Computed values

Q: What does hybrid DFT (HSE06) give for Cu2SiSe3 (Cc, #9)?
A: The electron effective mass m* is 0.16 m0.

Task: estimate the r2SCAN+D3(BJ) result for C4H5N3O2 (P1) (+3% uniaxial strain along [100], other dimensions held) (remark: doubtful).
Answer: electron effective mass m* 2.78 m0

Q: What does DFT (PBEsol) give for Sn2LaKO6 (P4/mmm, #123) (under uniaxial strain of +2.4% in the [100] direction, other dimensions fixed)?
A: The electron effective mass m* is 0.19 m0.

Task: estimate the hybrid DFT (HSE06) result for CaAg2SiSSe3 (Cm, #8).
Answer: electron effective mass m* 0.21 m0

Q: What does DFT (PBEsol) give for RbCl2 (I4/mmm, #139) (biaxial ε∥ = +1.5%, (110) plane)?
A: The electron effective mass m* is 1.24 m0.

Task: estimate the r2SCAN+rVV10 result for Ge3Cl2Br4 (P-3m1, #164) (biaxial ε∥ = +2.4%, (0001) plane).
Answer: electron effective mass m* 0.47 m0

Q: What does DFT (PBEsol) give for K2GeI6 (I4/m, #87)?
A: The electron effective mass m* is 0.18 m0.

Task: estimate the TASK result for C12H6N2O2S2 (P2_1/c, #14) (pressure: 4 GPa) (remark: doubtful).
Answer: electron effective mass m* 1.89 m0

Q: What does r2SCAN+D4 give for C6H4ClNO (P2_1, #4) (remark: doubtful)?
A: The electron effective mass m* is 4.20 m0.

Q: What does rVV10 give for YHCl2 (P6_3/mmc, #194) (under uniaxial strain of +1% in the [1-100] direction, other dimensions fixed)?
A: The electron effective mass m* is 0.81 m0.

Task: estimate the DFT (r2SCAN) result for Al2In2ScN5 (R3m, #160).
Answer: electron effective mass m* 0.24 m0

Q: What does r2SCAN+D3(BJ)-ATM give for magnesium metagermanate (Pbca, #61) (biaxial ε∥ = -0.75%, (001) plane)?
A: The electron effective mass m* is 0.39 m0.